PET-MAD-S 1.6 (machine-learned potential) predicts that lead titanate (PbTiO3) (space group Pnma, No. 62) (using the CaTiO3 cell parameters) has a largest normal-mode wavenumber at the simulation cell's Brillouin-zone center of 896.1 1/cm.